HSE06 gives BeCd<sub>3</sub>TeSe<sub>3</sub> (R3m) a cell volume per atom of 26.9 A^3/atom. r²SCAN+D3(BJ)-ATM predicts that a neutral Mo vacancy (next to 5 S and 1 Se) in ordered MoReS<sub>3.5</sub>Se<sub>0.5</sub> (Pm) (24-atom cell, μ<sub>i</sub> = μ<sub>i</sub>(pure element)) has a ΔE<sub>f</sub> of 4.40 eV. PBEsol predicts that Fe<sub>3</sub>Co<sub>2</sub>PtNi<sub>6</sub> intermetallic (P3m1) has an average DOS within approximately ±0.4 eV of the Fermi level of 1.225 states/eV per atom, a spin polarization around the Fermi energy of -52.87 %, a G<sub>Hill</sub> of 69.46 GPa, a Young's modulus (Voigt–Reuss–Hill average) of 188.8 GPa, an elastic constant C<sub>11</sub> of 387.9 GPa and an elastic constant C<sub>12</sub> of 166.2 GPa. r2SCAN gives a neutral Na interstitial in NaGeP (R3m) (48-atom cell) (remark: doubtful: the result may have an error that comes from the set-up or the analysis) a largest displacement of a host atom of 2.117 Å. optB88-vdW predicts that Hf2Ta2NbC5 (I4/mmm) has a computed energy band gap of 0.00 eV. r2SCAN predicts that chalcostibite copper antimony disulfide has a computed largest E<sub>g</sub> near the Fermi energy of 0.957 eV and a computed E<sub>gap</sub> (HOMO-LUMO) of 0.957 eV. Experiment gives it a band gap of 1.5 eV (direct, p-type). PBEsol gives a neutral In vacancy in ZnInNO (Pmc2<sub>1</sub>) (calculated in a cell of 32 atoms) (remark: doubtful: the moment doesn't fit the electron count, so bands are partly filled on this k-mesh) a total spin magnetic moment of the cell of 2.698 μB and a largest on-site spin moment of 0.661 μB. HISS+SOC gives the (10-10) surface of Pb2CdSTe2 (P-3m1) (11.3 Å film) a computed minimum direct band gap of 0.887 eV. rVV10 predicts that VPt3SSe7 (Pm) has an average DOS within approximately ±0.4 eV of the Fermi level of 0.376 states/eV per atom, a spin polarization around the Fermi energy of 47.09 % and a largest on-site spin moment of 1.407 μB. AM05 predicts that a La dopant on an Y site (17-fold site) in Y<sub>3</sub>Ag<sub>3</sub>Ga<sub>8</sub> intermetallic (C2/m) (1 out of 6) (remark: doubtful: it includes the strain energy of another functional's geometry) has a substitution energy of 0.15 eV. LDA gives the (100) surface plane of FeCoPt<sub>2</sub> intermetallic (I4/mmm) (9.4-Å-thick slab) (remark: doubtful: it includes the strain energy of another functional's geometry) a surface formation energy of 2.76 J/m². AM05 gives O substituting for N in Zr3GeN (Cmcm) (1 in 6) an average DOS within approximately ±0.4 eV of the Fermi level of 0.468 states/eV per atom. vdW-DF3-opt1 gives TiNb<sub>2</sub>Mo<sub>5</sub> intermetallic (I4/mmm) an average DOS within approximately ±0.4 eV of the Fermi level of 0.807 states/eV per atom. r2SCAN gives a Be dopant on a Pd site in pyrite-type palladium pernitride (Pa-3) (1 out of 8) an a of 4.905 Å, a mean distance between the dopant and its 6 nearest neighbours of 2.035 Å and a relative variation of the volume per atom of -6.980 %. r2SCAN gives a neutral Se vacancy in CsCrSe<sub>2</sub> (cesium chromium selenide) (R-3m) (calculated in a cell of 52 atoms) a mean outward displacement of first-shell atoms from the defect site of 0.173 Å and a largest displacement of a host atom of 0.174 Å. PBEsol gives a Ni dopant on a Li site in lithium niobite (P6<sub>3</sub>/mmc) (1 out of 8) a substitution energy of 4.89 eV.